Computed values

compound  space group  case  functional  remark  E_vac − E_F [eV]
IO5Sr2  C2  (100) slab, 13.6 Å thick layer  r²SCAN  doubtful: the cells may differ in a second way, such as a distortion that only some of them made, so their differences needn't come from the stated change  3.65
Ga4PdRh2Y  R-3m  (11-20) slab, 10.5 Å thick layer  GGA-PBEsol  -  4.44
C6Hf5Ta  -  (010)-cut slab, ~15 Å thick ({110} of the parent cubic lattice), outermost C replaced by Si  GGA-PBEsol  -  4.85
AlGa2  P4/mmm  (001) slab, 18.4 Å thick layer  LDA  -  4.44